First-principles data

## Pd2Al (Pnma)
PET-OMat-S (machine-learned potential) results
V/N: 14.7 Å3/atom

## Co2NiAl2 (R3m)
HSE06 results
total magnetic moment per atom: 0.77 μB/atom

## niobium tin sulfide (NbSn$_{2}$S$_{6}$) (C2/m)
r²SCAN+D3(BJ) results
E$_{f}$: -0.76 eV/atom

## DyCuNiGe2 (I-4m2), -4.5% uniaxial strain along [100]
PBEsol results
V/N: 15.7 Å3/atom

## As3 B1 In4 Sb2 (Cm)
r²SCAN results
E$_{f}$: -0.14 eV/atom

## CoGeO3 (R32)
rigid-ion Morse (force field) results
bulk elastic modulus: 187 GPa

## MnFeCo$_{4}$Ga$_{2}$ intermetallic (R-3m), ordered R-3m structure with 100% unlike-atom pairs
BEEF-vdW results
calculated energy band gap: 0.00 eV

## Au2 K1 P1 Se4 (I222)
rSCAN results
m$_{e}$*: 0.77 m_0